DFT results

Compound  Space group  Method  Electronic DOS in a window of about ±0.2 eV centered on the Fermi energy [states/eV per atom]
Al2IrPt  Fm-3m  PBEsol+SOC  0.620